Relaxed structures from a DFT study of these cases:
- H2 adsorbed on TiN(111), with a full layer of O in the places of the next N, and H on one O in three, carrying the product of O-H* + MoOCl4 → O-MoOCl3* + HCl
- the reaction MoOCl3* + H2 → MoHOCl2* + HCl on TiN(111), with a full layer of O in the places of the next N, and H on one O in three, carrying the product of O-H* + MoOCl4 → O-MoOCl3* + HCl
- the reaction MoOCl3* + H2 → MoHCl3(OH)* on TiN(111), with a full layer of O in the places of the next N, and H on one O in three, carrying the product of O-H* + MoOCl4 → O-MoOCl3* + HCl

They can include metastable forms and reference structures, such as a clean host or a free molecule. Learned potentials proposed many of the starting structures, and made any amorphous part.

A slab (Cl3H5MoN36O25Ti48, net moment 0.8 μB), relaxed in r2SCAN+rVV10 with the first 48 atoms held:
118
Lattice="10.3475 0 0 -5.1737 8.9612 0 0 0 32.5" pbc="T T F"
O 1.725 0 6
O 6.898 0 6
O -0.862 1.494 6
O 4.311 1.494 6
O 1.725 2.987 6
O 6.898 2.987 6
O -0.862 4.481 6
O 4.311 4.481 6
O -3.449 5.974 6
O 1.725 5.974 6
O -0.862 7.468 6
O 4.312 7.468 6
Ti 3.449 0 6.95
Ti 8.623 0 6.95
Ti 0.862 1.494 6.95
Ti 6.036 1.494 6.95
Ti -1.725 2.987 6.95
Ti 3.449 2.987 6.95
Ti 0.862 4.481 6.95
Ti 6.036 4.481 6.95
Ti -1.725 5.974 6.95
Ti 3.449 5.974 6.95
Ti -4.311 7.468 6.95
Ti 0.862 7.468 6.95
N 0 0 8.17
N 5.174 0 8.17
N 2.587 1.494 8.17
N 7.761 1.494 8.17
N 0 2.987 8.17
N 5.174 2.987 8.17
N -2.587 4.481 8.17
N 2.587 4.481 8.17
N 0 5.974 8.17
N 5.174 5.974 8.17
N -2.587 7.468 8.17
N 2.587 7.468 8.17
Ti 1.725 0 9.389
Ti 6.898 0 9.389
Ti -0.862 1.494 9.389
Ti 4.311 1.494 9.389
Ti 1.725 2.987 9.389
Ti 6.898 2.987 9.389
Ti -0.862 4.481 9.389
Ti 4.311 4.481 9.389
Ti -3.449 5.974 9.389
Ti 1.725 5.974 9.389
Ti -0.862 7.468 9.389
Ti 4.312 7.468 9.389
N 8.62 0.002 10.612
N 0.857 1.5 10.611
N 6.037 1.491 10.61
N -1.72 2.991 10.612
N 3.457 2.986 10.61
N 0.864 4.482 10.611
N 6.038 4.475 10.612
N -1.73 5.975 10.613
N 3.452 5.975 10.613
N 0.863 7.464 10.612
N 6.033 7.468 10.61
N -1.73 8.954 10.61
Ti 0.004 0 11.822
Ti 5.169 0 11.815
Ti 2.585 1.492 11.831
Ti 7.764 1.51 11.829
Ti 0 3.003 11.845
Ti 5.186 2.981 11.843
Ti -2.586 4.48 11.846
Ti 2.591 4.472 11.818
Ti -0.015 5.969 11.828
Ti 5.188 5.963 11.829
Ti -2.603 7.463 11.842
Ti 2.587 7.469 11.837
N 4.316 1.505 13.054
N 9.477 1.486 13.068
N 1.71 2.986 13.058
N 6.886 2.988 13.064
N -0.858 4.466 13.068
N 4.307 4.488 13.066
N -3.441 5.985 13.068
N 1.727 5.98 13.059
N -0.852 7.466 13.064
N 4.303 7.467 13.062
N -3.444 8.948 13.057
N 1.729 8.951 13.059
Ti 3.481 0.06 14.24
Ti 0.895 1.431 14.244
Ti 6.064 1.436 14.234
Ti 3.373 2.987 14.249
Ti 8.555 2.993 14.249
Ti 0.897 4.536 14.245
Ti 6.069 4.527 14.234
Ti -1.701 5.911 14.243
Ti 5.969 7.471 14.247
Ti 8.62 0.02 14.338
Ti 3.465 5.964 14.324
Ti 0.847 7.46 14.342
O 10.336 0.005 15.247
O 2.585 1.491 15.236
O 2.595 4.482 15.243
O 0.009 5.975 15.239
O 2.586 7.466 15.231
O -0.005 8.949 15.239
O 7.755 1.492 15.251
O 0.012 2.984 15.33
O 5.15 2.972 15.313
O 5.176 5.97 15.264
O -2.594 7.487 15.325
O -2.585 4.493 15.432
H -0.119 2.983 16.312
H 5.332 3.018 16.289
H -2.44 7.364 16.299
H 5.852 5.791 17.403
O 6.26 3.339 17.517
Mo 7.548 4.374 17.848
Cl -1.708 6.509 17.889
Cl -0.963 3.008 18.096
H 5.912 5.787 18.166
Cl 7.318 4.472 20.117

A slab (Cl3H5MoN36O25Ti48, net moment 0.8 μB), relaxed in r2SCAN+rVV10 with the first 48 atoms held:
118
Lattice="10.3475 0 0 -5.1737 8.9612 0 0 0 32.5" pbc="T T F"
O 1.725 0 6
O 6.898 0 6
O -0.862 1.494 6
O 4.311 1.494 6
O 1.725 2.987 6
O 6.898 2.987 6
O -0.862 4.481 6
O 4.311 4.481 6
O -3.449 5.974 6
O 1.725 5.974 6
O -0.862 7.468 6
O 4.312 7.468 6
Ti 3.449 0 6.95
Ti 8.623 0 6.95
Ti 0.862 1.494 6.95
Ti 6.036 1.494 6.95
Ti -1.725 2.987 6.95
Ti 3.449 2.987 6.95
Ti 0.862 4.481 6.95
Ti 6.036 4.481 6.95
Ti -1.725 5.974 6.95
Ti 3.449 5.974 6.95
Ti -4.311 7.468 6.95
Ti 0.862 7.468 6.95
N 0 0 8.17
N 5.174 0 8.17
N 2.587 1.494 8.17
N 7.761 1.494 8.17
N 0 2.987 8.17
N 5.174 2.987 8.17
N -2.587 4.481 8.17
N 2.587 4.481 8.17
N 0 5.974 8.17
N 5.174 5.974 8.17
N -2.587 7.468 8.17
N 2.587 7.468 8.17
Ti 1.725 0 9.389
Ti 6.898 0 9.389
Ti -0.862 1.494 9.389
Ti 4.311 1.494 9.389
Ti 1.725 2.987 9.389
Ti 6.898 2.987 9.389
Ti -0.862 4.481 9.389
Ti 4.311 4.481 9.389
Ti -3.449 5.974 9.389
Ti 1.725 5.974 9.389
Ti -0.862 7.468 9.389
Ti 4.312 7.468 9.389
N 8.619 0.001 10.611
N 0.858 1.501 10.61
N 6.036 1.491 10.611
N -1.721 2.99 10.613
N 3.457 2.988 10.611
N 0.864 4.483 10.61
N 6.038 4.474 10.612
N -1.73 5.974 10.612
N 3.452 5.975 10.613
N 0.862 7.464 10.613
N 6.033 7.467 10.61
N -1.73 8.954 10.609
Ti 0.003 0.002 11.815
Ti 5.166 0 11.818
Ti 2.586 1.494 11.831
Ti 7.762 1.508 11.83
Ti 0.003 3.003 11.843
Ti 5.188 2.98 11.845
Ti 2.587 4.475 11.821
Ti 7.76 4.479 11.847
Ti -0.018 5.966 11.829
Ti 5.187 5.961 11.829
Ti -2.598 7.462 11.843
Ti 2.587 7.467 11.837
N 4.318 1.505 13.057
N 9.478 1.484 13.065
N 1.71 2.987 13.057
N 6.884 2.989 13.068
N -0.856 4.466 13.068
N 4.309 4.49 13.069
N -3.443 5.982 13.064
N 1.728 5.979 13.061
N -0.853 7.466 13.066
N 4.3 7.467 13.059
N -3.441 8.95 13.054
N 1.729 8.953 13.059
Ti 3.487 0.065 14.25
Ti 0.898 1.433 14.239
Ti 6.067 1.434 14.243
Ti 3.378 2.987 14.241
Ti 8.556 2.996 14.244
Ti 0.899 4.536 14.248
Ti 6.075 4.533 14.25
Ti -1.7 5.92 14.234
Ti 5.972 7.471 14.235
Ti 8.623 0.014 14.343
Ti 3.469 5.964 14.338
Ti 0.846 7.458 14.325
O 10.338 0.007 15.24
O 2.586 1.493 15.236
O 7.757 1.482 15.24
O 2.597 4.485 15.247
O 2.586 7.466 15.231
O -0.004 8.95 15.243
O 0.021 2.981 15.325
O 5.165 2.975 15.33
O -0.004 5.972 15.264
O 5.176 5.977 15.251
O -2.587 7.494 15.313
O -2.577 4.468 15.437
H -0.16 2.908 16.298
H 5.225 3.089 16.311
H -2.628 7.317 16.289
H -0.455 5.48 17.407
O -2.789 6.35 17.521
Mo -2.572 4.71 17.841
Cl -1.275 2.698 17.887
Cl 5.664 3.836 18.089
H -0.487 5.401 18.165
Cl -2.367 4.852 20.111

A slab (Cl3H3MoN36O25Ti48, net moment 1 μB), relaxed in r2SCAN+rVV10 with the first 48 atoms held:
116
Lattice="10.3475 0 0 -5.1737 8.9612 0 0 0 32.5" pbc="T T F"
O 1.725 0 6
O 6.898 0 6
O -0.862 1.494 6
O 4.311 1.494 6
O 1.725 2.987 6
O 6.898 2.987 6
O -0.862 4.481 6
O 4.311 4.481 6
O -3.449 5.974 6
O 1.725 5.974 6
O -0.862 7.468 6
O 4.312 7.468 6
Ti 3.449 0 6.95
Ti 8.623 0 6.95
Ti 0.862 1.494 6.95
Ti 6.036 1.494 6.95
Ti -1.725 2.987 6.95
Ti 3.449 2.987 6.95
Ti 0.862 4.481 6.95
Ti 6.036 4.481 6.95
Ti -1.725 5.974 6.95
Ti 3.449 5.974 6.95
Ti -4.311 7.468 6.95
Ti 0.862 7.468 6.95
N 0 0 8.17
N 5.174 0 8.17
N 2.587 1.494 8.17
N 7.761 1.494 8.17
N 0 2.987 8.17
N 5.174 2.987 8.17
N -2.587 4.481 8.17
N 2.587 4.481 8.17
N 0 5.974 8.17
N 5.174 5.974 8.17
N -2.587 7.468 8.17
N 2.587 7.468 8.17
Ti 1.725 0 9.389
Ti 6.898 0 9.389
Ti -0.862 1.494 9.389
Ti 4.311 1.494 9.389
Ti 1.725 2.987 9.389
Ti 6.898 2.987 9.389
Ti -0.862 4.481 9.389
Ti 4.311 4.481 9.389
Ti -3.449 5.974 9.389
Ti 1.725 5.974 9.389
Ti -0.862 7.468 9.389
Ti 4.312 7.468 9.389
N 8.62 0.001 10.614
N 0.86 1.499 10.61
N 6.041 1.49 10.612
N -1.721 2.985 10.613
N 3.459 2.984 10.611
N 0.86 4.48 10.613
N 6.034 4.475 10.611
N -1.732 5.974 10.613
N 3.448 5.979 10.611
N 0.864 7.466 10.61
N 6.031 7.471 10.612
N -1.725 8.957 10.613
Ti -0.004 0.01 11.836
Ti 5.175 0 11.833
Ti 2.58 1.494 11.828
Ti 7.761 1.502 11.833
Ti 5.191 2.968 11.843
Ti 2.592 4.469 11.811
Ti 7.759 4.471 11.846
Ti -0.015 5.98 11.813
Ti 5.178 5.967 11.823
Ti -2.601 7.467 11.83
Ti -0.001 2.992 11.851
Ti 2.584 7.474 11.85
N 4.318 1.506 13.058
N 9.478 1.489 13.08
N 1.711 2.985 13.057
N 6.885 2.986 13.069
N -0.859 4.467 13.061
N 4.308 4.488 13.061
N -3.44 5.989 13.064
N 1.724 5.979 13.052
N -0.858 7.463 13.069
N 4.302 7.461 13.058
N -3.435 8.95 13.061
N 1.728 8.953 13.068
Ti 3.498 0.068 14.243
Ti 6.077 1.442 14.245
Ti 3.376 2.996 14.239
Ti 8.555 2.974 14.246
Ti 0.899 4.538 14.235
Ti 6.074 4.542 14.247
Ti -1.689 5.895 14.25
Ti 5.961 7.477 14.243
Ti 8.631 0.006 14.298
Ti 0.907 1.432 14.251
Ti 3.46 5.978 14.333
Ti 0.845 7.468 14.336
O 0.017 0.013 15.237
O 2.597 1.496 15.243
O 2.594 4.486 15.237
O -0.003 5.976 15.246
O 5.168 5.972 15.247
O 2.564 7.444 15.216
O 0.022 2.997 15.336
O 5.158 3.003 15.312
O 7.753 4.479 15.256
O -0.003 8.947 15.255
O -2.587 7.469 15.373
O 7.753 1.479 15.463
H 5.224 2.876 16.292
H -0.128 3.011 16.305
H -2.589 7.479 16.338
O -1.262 2.816 17.577
Mo 7.977 1.581 17.786
Cl 3.619 8.435 17.773
Cl 5.711 2.095 17.993
Cl 8.01 1.535 20.073

A slab (Cl3H3MoN36O25Ti48, net moment 1 μB), relaxed in r2SCAN+rVV10 with the first 48 atoms held:
116
Lattice="10.3475 0 0 -5.1737 8.9612 0 0 0 32.5" pbc="T T F"
O 1.725 0 6
O 6.898 0 6
O -0.862 1.494 6
O 4.311 1.494 6
O 1.725 2.987 6
O 6.898 2.987 6
O -0.862 4.481 6
O 4.311 4.481 6
O -3.449 5.974 6
O 1.725 5.974 6
O -0.862 7.468 6
O 4.312 7.468 6
Ti 3.449 0 6.95
Ti 8.623 0 6.95
Ti 0.862 1.494 6.95
Ti 6.036 1.494 6.95
Ti -1.725 2.987 6.95
Ti 3.449 2.987 6.95
Ti 0.862 4.481 6.95
Ti 6.036 4.481 6.95
Ti -1.725 5.974 6.95
Ti 3.449 5.974 6.95
Ti -4.311 7.468 6.95
Ti 0.862 7.468 6.95
N 0 0 8.17
N 5.174 0 8.17
N 2.587 1.494 8.17
N 7.761 1.494 8.17
N 0 2.987 8.17
N 5.174 2.987 8.17
N -2.587 4.481 8.17
N 2.587 4.481 8.17
N 0 5.974 8.17
N 5.174 5.974 8.17
N -2.587 7.468 8.17
N 2.587 7.468 8.17
Ti 1.725 0 9.389
Ti 6.898 0 9.389
Ti -0.862 1.494 9.389
Ti 4.311 1.494 9.389
Ti 1.725 2.987 9.389
Ti 6.898 2.987 9.389
Ti -0.862 4.481 9.389
Ti 4.311 4.481 9.389
Ti -3.449 5.974 9.389
Ti 1.725 5.974 9.389
Ti -0.862 7.468 9.389
Ti 4.312 7.468 9.389
N 8.619 0.002 10.613
N 0.857 1.501 10.61
N 6.037 1.491 10.61
N -1.721 2.992 10.614
N 3.458 2.988 10.61
N 0.863 4.482 10.61
N 6.039 4.476 10.614
N -1.73 5.974 10.614
N 3.453 5.976 10.613
N 0.862 7.462 10.613
N 6.033 7.467 10.61
N -1.729 8.953 10.609
Ti 0.003 0 11.815
Ti 5.171 0.001 11.814
Ti 2.585 1.493 11.825
Ti 7.763 1.512 11.832
Ti 0 3.004 11.847
Ti 5.189 2.98 11.847
Ti -2.586 4.479 11.848
Ti 2.586 4.474 11.815
Ti -0.018 5.965 11.832
Ti 5.188 5.962 11.833
Ti -2.602 7.46 11.847
Ti 2.587 7.467 11.839
N 4.317 1.505 13.05
N 9.475 1.486 13.066
N 1.71 2.986 13.053
N 6.886 2.99 13.069
N -0.859 4.466 13.07
N 4.309 4.491 13.068
N -3.442 5.982 13.07
N 1.728 5.98 13.06
N -0.851 7.463 13.065
N 4.301 7.466 13.062
N -3.444 8.947 13.052
N 1.729 8.951 13.06
Ti 3.486 0.064 14.234
Ti 0.901 1.425 14.236
Ti 6.067 1.433 14.233
Ti 3.373 2.987 14.238
Ti 8.559 2.99 14.246
Ti 0.898 4.538 14.239
Ti -1.7 5.917 14.242
Ti 5.963 7.47 14.244
Ti 8.618 0.018 14.338
Ti 6.077 4.532 14.253
Ti 3.466 5.963 14.337
Ti 0.842 7.456 14.339
O 10.338 0.007 15.242
O 2.587 1.491 15.233
O 2.594 4.48 15.242
O 2.585 7.465 15.231
O -0.007 8.951 15.241
O 7.758 1.492 15.255
O 0.024 2.969 15.318
O 5.15 2.977 15.299
O 0.003 5.968 15.253
O 5.173 5.975 15.261
O -2.598 7.493 15.301
O 7.753 4.488 15.509
H -0.067 3.01 16.296
H 5.292 2.976 16.283
H -2.495 7.375 16.281
O -0.896 3.465 17.634
Mo -2.311 4.34 17.769
Cl -1.946 6.632 17.943
Cl 6.128 3.021 17.976
Cl -2.417 4.424 20.058

A slab (Cl2H4MoN36O25Ti48, net moment 1 μB), relaxed in r2SCAN+rVV10 with the first 48 atoms held:
116
Lattice="10.3475 0 0 -5.1737 8.9612 0 0 0 32.5" pbc="T T F"
O 1.725 0 6
O 6.898 0 6
O -0.862 1.494 6
O 4.311 1.494 6
O 1.725 2.987 6
O 6.898 2.987 6
O -0.862 4.481 6
O 4.311 4.481 6
O -3.449 5.974 6
O 1.725 5.974 6
O -0.862 7.468 6
O 4.312 7.468 6
Ti 3.449 0 6.95
Ti 8.623 0 6.95
Ti 0.862 1.494 6.95
Ti 6.036 1.494 6.95
Ti -1.725 2.987 6.95
Ti 3.449 2.987 6.95
Ti 0.862 4.481 6.95
Ti 6.036 4.481 6.95
Ti -1.725 5.974 6.95
Ti 3.449 5.974 6.95
Ti -4.311 7.468 6.95
Ti 0.862 7.468 6.95
N 0 0 8.17
N 5.174 0 8.17
N 2.587 1.494 8.17
N 7.761 1.494 8.17
N 0 2.987 8.17
N 5.174 2.987 8.17
N -2.587 4.481 8.17
N 2.587 4.481 8.17
N 0 5.974 8.17
N 5.174 5.974 8.17
N -2.587 7.468 8.17
N 2.587 7.468 8.17
Ti 1.725 0 9.389
Ti 6.898 0 9.389
Ti -0.862 1.494 9.389
Ti 4.311 1.494 9.389
Ti 1.725 2.987 9.389
Ti 6.898 2.987 9.389
Ti -0.862 4.481 9.389
Ti 4.311 4.481 9.389
Ti -3.449 5.974 9.389
Ti 1.725 5.974 9.389
Ti -0.862 7.468 9.389
Ti 4.312 7.468 9.389
N 8.62 0 10.612
N 0.859 1.501 10.611
N 6.036 1.49 10.61
N -1.72 2.99 10.612
N 3.456 2.987 10.611
N 0.865 4.482 10.61
N 6.037 4.475 10.612
N -1.73 5.975 10.612
N 3.452 5.975 10.614
N 0.862 7.463 10.613
N 6.032 7.469 10.611
N -1.731 8.955 10.61
Ti 0.001 0.005 11.821
Ti 5.167 0 11.818
Ti 2.587 1.494 11.833
Ti 7.761 1.51 11.829
Ti 0.002 3.005 11.845
Ti 5.186 2.978 11.843
Ti -2.586 4.478 11.841
Ti 2.59 4.473 11.823
Ti -0.017 5.963 11.832
Ti 5.187 5.962 11.831
Ti -2.602 7.462 11.844
Ti 2.586 7.467 11.838
N 4.317 1.506 13.059
N 9.478 1.483 13.065
N 1.708 2.986 13.062
N 6.884 2.989 13.063
N -0.857 4.468 13.066
N 4.306 4.488 13.069
N -3.442 5.984 13.062
N 1.727 5.98 13.063
N -0.85 7.467 13.064
N 4.301 7.465 13.063
N -3.442 8.948 13.058
N 1.73 8.951 13.06
Ti 3.484 0.06 14.248
Ti 0.899 1.429 14.247
Ti 6.069 1.432 14.234
Ti 8.571 2.977 14.219
Ti 0.895 4.537 14.248
Ti 6.06 4.534 14.227
Ti -1.694 5.933 14.227
Ti 5.971 7.47 14.245
Ti 8.621 0.015 14.342
Ti 3.37 2.986 14.251
Ti 3.465 5.965 14.339
Ti 0.845 7.457 14.34
O 10.337 0.004 15.244
O 2.586 1.49 15.241
O 7.76 1.492 15.246
O 2.593 4.484 15.246
O 2.586 7.466 15.234
O -0.002 8.953 15.242
O 0.011 2.975 15.343
O 5.158 2.981 15.34
O -0.003 5.971 15.254
O 5.176 5.97 15.256
O -2.589 7.485 15.313
O 7.746 4.491 15.447
H -0.103 2.999 16.318
H 5.34 2.988 16.302
H -2.541 7.328 16.301
H 6.601 3.09 17.206
Mo 7.845 4.196 17.557
O -1.059 3.363 17.71
Cl -2.391 6.515 18.002
Cl 6.837 3.981 19.597

A slab (Cl3H5MoN36O25Ti48, net moment 0.5 μB), relaxed in r2SCAN+rVV10 with the first 48 atoms held:
118
Lattice="10.3475 0 0 -5.1737 8.9612 0 0 0 30" pbc="T T F"
O 1.725 0 6
O 6.898 0 6
O -0.862 1.494 6
O 4.311 1.494 6
O 1.725 2.987 6
O 6.898 2.987 6
O -0.862 4.481 6
O 4.311 4.481 6
O -3.449 5.974 6
O 1.725 5.974 6
O -0.862 7.468 6
O 4.312 7.468 6
Ti 3.449 0 6.95
Ti 8.623 0 6.95
Ti 0.862 1.494 6.95
Ti 6.036 1.494 6.95
Ti -1.725 2.987 6.95
Ti 3.449 2.987 6.95
Ti 0.862 4.481 6.95
Ti 6.036 4.481 6.95
Ti -1.725 5.974 6.95
Ti 3.449 5.974 6.95
Ti -4.311 7.468 6.95
Ti 0.862 7.468 6.95
N 0 0 8.169
N 5.174 0 8.169
N 2.587 1.494 8.169
N 7.761 1.494 8.169
N 0 2.987 8.169
N 5.174 2.987 8.169
N -2.587 4.481 8.169
N 2.587 4.481 8.169
N 0 5.974 8.169
N 5.174 5.974 8.169
N -2.587 7.468 8.169
N 2.587 7.468 8.169
Ti 1.725 0 9.389
Ti 6.898 0 9.389
Ti -0.862 1.494 9.389
Ti 4.311 1.494 9.389
Ti 1.725 2.987 9.389
Ti 6.898 2.987 9.389
Ti -0.862 4.481 9.389
Ti 4.311 4.481 9.389
Ti -3.449 5.974 9.389
Ti 1.725 5.974 9.389
Ti -0.862 7.468 9.389
Ti 4.312 7.468 9.389
N 0.862 1.498 10.612
N 6.037 1.491 10.611
N -1.718 2.988 10.609
N 3.454 2.984 10.612
N 0.864 4.482 10.61
N 6.033 4.474 10.61
N -1.73 5.979 10.61
N 3.447 5.976 10.611
N 0.864 7.468 10.611
N 6.033 7.469 10.612
N -1.729 8.958 10.612
N 3.449 8.96 10.612
Ti 0.006 0.007 11.827
Ti 5.166 0.001 11.828
Ti 2.587 1.493 11.846
Ti 7.763 1.502 11.822
Ti 0.008 2.997 11.837
Ti 5.182 2.974 11.835
Ti 2.591 4.472 11.823
Ti 7.759 4.479 11.832
Ti -0.011 5.975 11.818
Ti 5.177 5.966 11.822
Ti -2.601 7.468 11.837
Ti 2.586 7.469 11.84
N 4.316 1.504 13.067
N 9.483 1.485 13.068
N 1.71 2.983 13.064
N 6.881 2.986 13.057
N -0.856 4.468 13.053
N 4.306 4.486 13.066
N -3.442 5.987 13.056
N 1.729 5.981 13.059
N -0.855 7.468 13.068
N 4.303 7.466 13.061
N -3.441 8.95 13.068
N 1.728 8.953 13.062
Ti 6.066 1.435 14.248
Ti 8.555 2.985 14.232
Ti 0.896 4.531 14.24
Ti 6.074 4.539 14.236
Ti -1.691 5.912 14.239
Ti 8.623 0.013 14.327
Ti 3.481 0.055 14.262
Ti 0.895 1.431 14.264
Ti 3.378 2.987 14.252
Ti 3.46 5.967 14.338
Ti 0.848 7.46 14.337
Ti 5.975 7.47 14.252
O 10.338 0.001 15.25
O -2.586 4.478 15.25
O 2.593 4.487 15.245
O -0.003 5.973 15.242
O 5.169 5.968 15.24
O 2.586 7.465 15.236
O 2.587 1.493 15.25
O 7.765 1.497 15.254
O -0.004 2.994 15.349
O 0.002 8.95 15.251
O 5.176 2.988 15.359
O -2.59 7.452 15.36
H -0.153 3.128 16.313
H 5.249 3.115 16.327
H -2.532 7.292 16.337
O -0.909 3.74 17.711
Cl 5.828 4.276 18.077
Cl -2.058 6.594 18.218
Mo -2.232 4.29 18.584
H 7.591 2.349 18.706
H 8 2.44 19.37
Cl -1.814 4.58 20.807

A slab (Cl3H5MoN36O25Ti48, net moment 1 μB), relaxed in r2SCAN+rVV10 with the first 48 atoms held:
118
Lattice="10.3475 0 0 -5.1737 8.9612 0 0 0 30" pbc="T T F"
O 1.725 0 6
O 6.898 0 6
O -0.862 1.494 6
O 4.311 1.494 6
O 1.725 2.987 6
O 6.898 2.987 6
O -0.862 4.481 6
O 4.311 4.481 6
O -3.449 5.974 6
O 1.725 5.974 6
O -0.862 7.468 6
O 4.312 7.468 6
Ti 3.449 0 6.95
Ti 8.623 0 6.95
Ti 0.862 1.494 6.95
Ti 6.036 1.494 6.95
Ti -1.725 2.987 6.95
Ti 3.449 2.987 6.95
Ti 0.862 4.481 6.95
Ti 6.036 4.481 6.95
Ti -1.725 5.974 6.95
Ti 3.449 5.974 6.95
Ti -4.311 7.468 6.95
Ti 0.862 7.468 6.95
N 0 0 8.169
N 5.174 0 8.169
N 2.587 1.494 8.169
N 7.761 1.494 8.169
N 0 2.987 8.169
N 5.174 2.987 8.169
N -2.587 4.481 8.169
N 2.587 4.481 8.169
N 0 5.974 8.169
N 5.174 5.974 8.169
N -2.587 7.468 8.169
N 2.587 7.468 8.169
Ti 1.725 0 9.389
Ti 6.898 0 9.389
Ti -0.862 1.494 9.389
Ti 4.311 1.494 9.389
Ti 1.725 2.987 9.389
Ti 6.898 2.987 9.389
Ti -0.862 4.481 9.389
Ti 4.311 4.481 9.389
Ti -3.449 5.974 9.389
Ti 1.725 5.974 9.389
Ti -0.862 7.468 9.389
Ti 4.312 7.468 9.389
N 8.62 0.001 10.614
N 0.86 1.499 10.61
N 6.041 1.49 10.612
N -1.721 2.985 10.613
N 3.459 2.984 10.611
N 0.86 4.479 10.613
N 6.034 4.476 10.611
N -1.732 5.974 10.613
N 3.447 5.979 10.61
N 0.864 7.466 10.61
N 6.031 7.471 10.612
N -1.725 8.957 10.612
Ti -0.004 0.011 11.837
Ti 5.175 0 11.832
Ti 2.581 1.493 11.828
Ti 7.761 1.502 11.834
Ti 5.191 2.968 11.843
Ti 2.592 4.469 11.812
Ti 7.759 4.471 11.846
Ti -0.014 5.979 11.814
Ti 5.177 5.967 11.822
Ti -2.601 7.467 11.83
Ti -0.001 2.992 11.852
Ti 2.584 7.474 11.851
N 4.318 1.505 13.057
N 9.478 1.489 13.081
N 1.71 2.985 13.056
N 6.884 2.986 13.07
N -0.859 4.466 13.062
N 4.308 4.489 13.061
N -3.44 5.988 13.063
N 1.725 5.979 13.053
N -0.858 7.463 13.069
N 4.302 7.462 13.059
N -3.435 8.95 13.061
N 1.728 8.952 13.069
Ti 3.498 0.067 14.244
Ti 0.907 1.432 14.249
Ti 6.076 1.442 14.243
Ti 3.376 2.998 14.237
Ti 8.555 2.974 14.248
Ti 0.899 4.539 14.236
Ti 6.073 4.543 14.247
Ti -1.688 5.895 14.25
Ti 5.962 7.476 14.244
Ti 8.631 0.006 14.3
Ti 3.459 5.977 14.334
Ti 0.848 7.469 14.337
O 0.02 0.012 15.235
O 2.599 1.496 15.243
O 2.593 4.484 15.238
O -0.004 5.976 15.247
O 5.168 5.972 15.248
O 2.565 7.445 15.222
O 0.021 2.995 15.341
O 5.158 3.005 15.314
O 7.751 4.482 15.253
O -0.004 8.946 15.254
O -2.586 7.467 15.374
O 7.747 1.479 15.459
H 5.207 2.868 16.293
H -0.103 3.018 16.31
H -2.585 7.465 16.339
H 1.738 2.065 17.627
O -1.372 2.902 17.559
Mo 7.941 1.608 17.779
Cl 3.675 8.5 17.78
Cl 5.65 1.993 17.975
H 1.318 2.238 18.217
Cl 7.985 1.586 20.068

A slab (Cl3H3MoN36O25Ti48, net moment 1 μB), relaxed in r2SCAN+rVV10 with the first 48 atoms held:
116
Lattice="10.3475 0 0 -5.1737 8.9612 0 0 0 30" pbc="T T F"
O 1.725 0 6
O 6.898 0 6
O -0.862 1.494 6
O 4.311 1.494 6
O 1.725 2.987 6
O 6.898 2.987 6
O -0.862 4.481 6
O 4.311 4.481 6
O -3.449 5.974 6
O 1.725 5.974 6
O -0.862 7.468 6
O 4.312 7.468 6
Ti 3.449 0 6.95
Ti 8.623 0 6.95
Ti 0.862 1.494 6.95
Ti 6.036 1.494 6.95
Ti -1.725 2.987 6.95
Ti 3.449 2.987 6.95
Ti 0.862 4.481 6.95
Ti 6.036 4.481 6.95
Ti -1.725 5.974 6.95
Ti 3.449 5.974 6.95
Ti -4.311 7.468 6.95
Ti 0.862 7.468 6.95
N 0 0 8.169
N 5.174 0 8.169
N 2.587 1.494 8.169
N 7.761 1.494 8.169
N 0 2.987 8.169
N 5.174 2.987 8.169
N -2.587 4.481 8.169
N 2.587 4.481 8.169
N 0 5.974 8.169
N 5.174 5.974 8.169
N -2.587 7.468 8.169
N 2.587 7.468 8.169
Ti 1.725 0 9.389
Ti 6.898 0 9.389
Ti -0.862 1.494 9.389
Ti 4.311 1.494 9.389
Ti 1.725 2.987 9.389
Ti 6.898 2.987 9.389
Ti -0.862 4.481 9.389
Ti 4.311 4.481 9.389
Ti -3.449 5.974 9.389
Ti 1.725 5.974 9.389
Ti -0.862 7.468 9.389
Ti 4.312 7.468 9.389
N 8.621 0.002 10.613
N 0.86 1.498 10.61
N 6.041 1.49 10.612
N -1.721 2.985 10.612
N 3.458 2.983 10.611
N 0.86 4.48 10.612
N 6.034 4.475 10.611
N -1.732 5.975 10.612
N 3.448 5.979 10.61
N 0.864 7.467 10.61
N 6.031 7.472 10.611
N -1.725 8.957 10.613
Ti -0.002 0.009 11.836
Ti 5.175 0.002 11.835
Ti 2.578 1.491 11.83
Ti 7.761 1.501 11.834
Ti 5.189 2.968 11.842
Ti 2.593 4.469 11.808
Ti 7.761 4.471 11.843
Ti -0.014 5.981 11.812
Ti 5.18 5.966 11.819
Ti -2.602 7.468 11.833
Ti 2.585 7.475 11.85
Ti -0.001 2.991 11.85
N 1.724 5.978 13.049
N 4.318 1.506 13.062
N 9.476 1.488 13.08
N 1.711 2.985 13.056
N 6.886 2.985 13.068
N -0.858 4.469 13.059
N 4.307 4.486 13.059
N -3.441 5.99 13.062
N -0.858 7.466 13.069
N 4.304 7.463 13.058
N -3.437 8.947 13.064
N 1.727 8.955 13.068
Ti 3.496 0.067 14.247
Ti 0.899 1.428 14.245
Ti 3.371 2.99 14.244
Ti 8.558 2.981 14.248
Ti 0.898 4.542 14.236
Ti 6.074 4.541 14.236
Ti -1.689 5.896 14.247
Ti 5.957 7.479 14.248
Ti 8.628 0.011 14.304
Ti 6.08 1.444 14.253
Ti 3.462 5.972 14.328
Ti 0.846 7.472 14.329
O 2.589 1.494 15.244
O 2.594 4.486 15.235
O -0.001 5.978 15.244
O 5.168 5.966 15.245
O 2.572 7.439 15.198
O 0.001 0.01 15.259
O 0.023 3.002 15.318
O 5.153 2.993 15.309
O 7.756 4.482 15.253
O -0.001 8.949 15.26
O -2.588 7.465 15.375
O 7.754 1.502 15.474
H -0.074 2.903 16.294
H 5.302 3.016 16.29
H -2.588 7.461 16.34
O -0.818 2.303 17.591
Mo 8.018 1.614 17.805
Cl 2.738 8.323 17.863
Cl 6.209 3.072 17.984
Cl 8.024 1.624 20.093
